Simulation summary

Compound & Symmetry & System & Theory & Remark & Result \\
\hline
rutile O$_2$Sn & - & (Ta$_{Sn}$ + Zn$_{Sn}$) complex, lowest-energy configuration for each charge state & HSE06 hybrid DFT & the supercell may bias an open shell's anisotropy; not checked against measurements & slope of the formation energy with tensile biaxial strain in the (001) plane (charge 0) -35 meV/%; slope of the formation energy with tensile strain under uniaxial stress along [100] (charge 0) -7 meV/% \\
gas-phase formation of SiHF$_3$ and SiHCl$_2$F from SiF$_4$ and SiH$_2$Cl$_2$ via ligand exchange & - & - & ωB97M-V//ωB97X-D3(BJ) & not checked against measurements & activation enthalpy at 298 K (from separated reactants, singlet path) 167.7 kJ/mol \\
monoclinic O$_2$Zr & - & Ni$_{Zr}$, charge -1, spin 1/2, about C1 symmetry, nucleus: O with 2 Zr at 2.01 to 2.09 Å and 1 Ni at 2.18 Å, 2.18 Å from the atom with the most spin & HSE06 hybrid DFT & - & net p spin on the atom (in its PAW sphere) 0.054 electrons \\
bond scission of adsorbed CH$_3$CHCHC that gives CH$_2$CHCHC* and H* on platinum (111) & - & - & RPBE//rev-vdW-DF2 & not checked against measurements & reaction energy (each species adsorbed separately) 0.19 eV \\
a-SiOₓ (x = 1.5, Si$_{44}$O$_{66}$ model) & - & reaction Si-Si + HCl → Si-Cl + H-Si of one molecule with one Si-Si bond, at the bond with the lowest TS energy found & r2SCAN+rVV10 & barely checked against measurements; the glass is a bond-switching model; probably about 0.2 eV too low, to judge by coupled cluster on molecules & activation barrier (from the molecule's lowest state beside the bond) 1.13 eV \\
monoclinic HfO$_2$ & - & Sc$_{Hf}$, charge +1, spin 1, about C1 symmetry, nucleus: Hf with 7 O at 2.04 to 2.24 Å, 2.16 Å from the atom with the most spin & HSE06 hybrid DFT & a lower, rearranged state exists; the isotropic part lacks core polarization & isotropic ¹⁷⁷Hf hyperfine coupling a -8.88 MHz; axial ¹⁷⁷Hf hyperfine coupling b (A∥ = a + 2b) -0.41 MHz \\
uncovered (110) face of copper & - & surface Cu atom (bonded to 11 Cu, and to Co of the adsorbate; 1.2 Å below the adsorbate-free surface's top heavy atom) beside the adsorbed product of the step CoCp(CO)2 → Co(C5H5)(CO)* + CO*, at a coverage of 0.93/nm² & r2SCAN on r2SCAN+rVV10 geometries & the product may have lower forms & Bader charge of Cu (ground state) 0.00 e; Bader charge of Cu (with the core hole, counting its charge) 0.53 e \\
argutite (GeO$_2$) & - & W$_{Ge}$, charge +1, spin 1/2, about D2h symmetry, nucleus: Ge with 6 O at 1.85 to 1.92 Å, 2.95 Å from the atom with the most spin, mean of 2 alike & DD-PBE0 on HSE06 geometries & the isotropic part lacks core polarization & isotropic ⁷³Ge hyperfine coupling a -63.2 MHz; axial ⁷³Ge hyperfine coupling b (A∥ = a + 2b) -0.96 MHz \\
HfS2 (P-3m1) with P on 1.04% of the S sites (3.1×10²⁰ cm⁻³) & - & layered bulk crystal, periodically repeated neutral dopants, lattice parameters fixed at the undoped r2SCAN+rVV10 values & r2SCAN+rVV10 & not checked against measurements & mean linear lattice strain if the cell were freed -0.036 %; lattice strain along c if the cell were freed -0.234 %; lattice strain perpendicular to c if the cell were freed 0.063 %; linear lattice strain per dopant density -1.16 Å³; calculated change in the band gap from the dopants' lattice strain alone -0.006 eV \\
non-crystalline In-Ga oxide of metal composition In:Ga = 1:2 & - & O atom (bonded to 1 In and 2 Ga; to 1 In and 1 Ga without the defect; 2.64 Å from the defect) at interstitial H (charge -1; as H on metal; nearest metals Ga at 1.5 Å, Ga at 2.5 Å, Ga at 3.0 Å, Ga at 3.1 Å and Ga at 3.3 Å) & LAK on r2SCAN geometries & such values missed their lab check; a learned potential made the glass; usually not the lowest form at this charge & quadrupole coupling C_Q of ¹⁷O 5.13 MHz \\
h-BN & P6$_3$/mmc, No. 194 & Mg$_{B}$, at the measured lattice, charge +1, spin 1, about C3v symmetry, nucleus: B with 3 N at 1.44 to 1.45 Å, 3.43 Å from the atom with the most spin, mean of 3 alike & HSE06 hybrid DFT & in a test radical the isotropic part was over 25% off the all-electron value & isotropic ¹¹B hyperfine coupling a 0.02 MHz; axial ¹¹B hyperfine coupling b (A∥ = a + 2b) 0.31 MHz \\
Ca,W-codoped polar orthorhombic Hf$_{0.5}$Zr$_{0.5}$O$_2$ (Pca2₁) with 3.12% Ca and 3.12% W on the cation sites & - & fully relaxed (zero stress), one Hf$_{15}$Zr$_{15}$CaWO$_{64}$ SQS realization, single ferroelectric domain, Voigt axes 1 ∥ long lattice vector and 3 ∥ P counted from fluorite & r2SCAN+rVV10 & not checked against measurements & elastic constant C11 359 GPa; elastic constant C22 388 GPa; elastic constant C33 374 GPa; elastic constant C23 125 GPa; elastic constant C13 104 GPa; elastic constant C12 139 GPa \\
(01$\bar{1}$2) GaF$_3$ at the fivefold site & - & ligand transfer F* + SiCl3(CH3) → Cl* + SiFCl2(CH3), which hands Cl to a top Ga atom (originally bonded to 5 F), 2.01 nm^2 surface supercell & HSE06-D3(BJ)//r2SCAN+rVV10 & r2SCAN+rVV10 missed its lab check on barriers & activation barrier (from the adsorbed state) 0.46 eV; transition-state energy (relative to the separated reactants) -0.34 eV; reverse barrier (from the adsorbed products) 0.91 eV \\
SiH2I2 adsorbed on Co/Si-terminated CoSi(100) precovered with 3.2 Me-amd per nm² & - & 1.56 nm² cell, Me-amd: N,N'-dimethylacetamidinate & optB88-vdW//rev-vdW-DF2 & the same calculation in rev-vdW-DF2 missed its lab check on clean surfaces; it may split as it lands; the layer has a lower arrangement that the search missed & adsorption energy (negative if bound) -0.77 eV \\
SiCl* + H* → HCl* + Si* on CoSi$_2$ (110), mixed Co–Si terminated surface & - & - & r2SCAN+rVV10//rev-vdW-DF2 & not checked against measurements & reaction energy (each species adsorbed separately) 1.78 eV \\
a shorted capacitor of polar (Pca21) Hf0.5Zr0.5O2 (001) between N-ended MoN(0001) electrodes & - & 8 cation planes thick, ordered alloy, NiAs-type MoN strained to fit the film, abrupt single-domain model, polarization counted from cubic fluorite & PBEsol with a finer k-mesh on r2SCAN+rVV10 geometries & the same calculation in HSE06 missed its lab check; the electrode is strained by up to 8.1%; an electrode reconstructed & hole barrier (interface that the polarization points toward) 1.14 eV \\
the gas-phase protolysis SiH(N(CH3)2)3 + HI → SiI(N(CH3)2)3 + H2 & - & - & ωB97M-V//ωB97X-D3(BJ) & - & Eckart tunneling factor at the highest transition state (100 °C) 1.2; Eckart tunneling factor at the highest transition state (200 °C) 1.1; Eckart tunneling factor at the highest transition state (300 °C) 1.1; Eckart tunneling factor at the highest transition state (400 °C) 1 \\
ZB AsGa & - & (N$_{As}$ + H$_{i}$) complex, charge 0, spin 1/2, about C3v symmetry, nucleus: As with 4 Ga at 2.45 Å, 6.08 Å from the atom with the most spin, mean of 3 alike & r2SCAN on HSE06 geometries & the isotropic part lacks core polarization; in a test radical the isotropic part was over 25% off the all-electron value & isotropic ⁷⁵As hyperfine coupling a 58.2 MHz; axial ⁷⁵As hyperfine coupling b (A∥ = a + 2b) 6.54 MHz \\
reactant complex of the gas-phase reaction Al(CH3CH(CH3)O)(CH3)2 + SiCl(OSiH3)3 → Al(CH3CH(CH3)O)(CH3)Cl + Si(CH3)(OSiH3)3 & - & singlet; second reactant: a molecular model of a chloride; surface modeled: silica & ωB97M-V//ωB97X-D3(BJ) & not checked against measurements & enthalpy at 298 K relative to the separated reactants -95.2 kJ/mol \\
H-terminated Ge(111) (one H per surface Ge atom) & - & etch step (*Ge)SiHF2 → *GeF + SiHF(g) (SiHF leaving), supercell cross-section 1.25 nm² & r2SCAN+rVV10 & - & length of the new Ge-F bond in the product 1.77 Å \\
amorphous InGaZnO4 (cooled at 3 K/ps) & - & O atom (bonded to 1 In, 1 Ga and 1 Zn; 2.58 Å from the defect) at interstitial H (charge -1; as a hydroxyl; nearest metals Ga at 2.3 Å, Zn at 2.4 Å, Zn at 2.5 Å, Zn at 2.6 Å and In at 2.6 Å) & HSE06 on r2SCAN geometries & such values missed their lab check; a learned potential made the glass; it may ionize in a larger cell; metals trap two of the electrons, and in HSE06 such forms are almost never as stable as charge +1 & quadrupole coupling C_Q of ¹⁷O 5.42 MHz \\
CMo$_2$ & Pbcn, No. 60 & interstitial fluorine diffusion & r2SCAN meta-GGA & not checked against measurements & migration barrier for diffusion in three dimensions (without zero-point energy) 1.94 eV; migration barrier for diffusion in three dimensions (with zero-point energy) 1.95 eV \\
gaseous Co(acac)(C2H4) & - & name: (acetylacetonato)(ethylene)cobalt & ωB97M-V//ωB97X-D3(BJ) & - & Co 3d share of the extra electron's orbital in the relaxed anion 84 %; Co 4s share of the extra electron's orbital in the relaxed anion 10 %; root-mean-square radius of the extra electron's orbital in the relaxed anion 1.1 Å \\
hydroxylated (101) face of α-cristobalite SiO$_2$ with 4.9 OH nm⁻² present as single silanols & - & band of the bend of OH bonded to Si (mixed with the Si-O stretch of OH bonded to Si; the lower in wavenumber of 2 such; one mode per cell) at the reacting site before the step O-HfCl3* + iPrOH → O-HfCl2(OiPr)* + HCl (earlier: HfCl4 binds at O-H and loses Cl as HCl), supercell cross-section 1.6 nm² & GGA-PBEsol & such values missed their lab check in r2SCAN+rVV10 & harmonic wavenumber 870 cm-1 \\